Calculated properties

r2SCAN+rVV10 run on adatom of H on the S face on free-standing monolayer WSSe (Janus 2H) (remark: the same atoms are lower as another defect; not checked against measurements) finished: neutral defect formation energy referenced to H2 gas = 1.83 eV
HSE06 run on substitutional O2 on the S site in freestanding single-layer 1T-HfS2 (remark: a lower bound, as the guest's own compounds aren't counted; not checked against measurements) finished: E_f (q = 0, Hf-rich, μ_O from O2 gas) = -5.94 eV, E_f (q = 0, S-rich, μ_O from O2 gas) = -3.28 eV
rev-vdW-DF2 run on Re_Zr point defect in suspended monolayer 1T-ZrS2 (remark: a lower bound, as the guest's own compounds aren't counted; not checked against measurements) finished: Zr-rich formation energy for charge state q = 0, with rhenium supplied from its hcp metal = 4.83 eV, S-rich formation energy for charge state q = 0, with rhenium supplied from its hcp metal = 0.13 eV
rev-vdW-DF2 run on Ir on W's site in free-standing monolayer 2H-WSe2 (remark: a lower bound, as the guest's own compounds aren't counted; not checked against measurements) finished: E_form of the neutral defect, W-rich, Ir reference: fcc bulk = 3.16 eV, E_form of the neutral defect, Se-rich, Ir reference: fcc bulk = 1.68 eV
HSE06 run on W-doped 2H-MoSe2 monolayer (free-standing) with W replacing Mo and a neighbouring adsorbed H atom (remark: the same atoms are lower as another defect; not checked against measurements) finished: formation energy when neutral (from bcc W, H2 gas and bcc Mo) = 2.10 eV
HSE06 run on Ti_S defect in a free-standing 2H-MoS2 monolayer (remark: not checked against measurements) finished: formation energy when neutral (from hcp Ti and α-S) = 2.42 eV
r2SCAN+rVV10 run on isolated Sn adatom on an unsupported hBN monolayer (remark: not checked against measurements) finished: formation energy of the neutral defect relative to α-Sn = 2.90 eV
HSE06 run on Si_Se point defect in suspended monolayer 1T-PtSe2 (remark: a hybrid suits the metal reservoir poorly; a lower bound, as the guest's own compounds aren't counted; not checked against measurements) finished: formation energy of the neutral defect under Pt-rich conditions, with μ_Si referenced to diamond-structure Si = 0.22 eV, formation energy of the neutral defect under Se-rich conditions, with μ_Si referenced to diamond-structure Si = 0.99 eV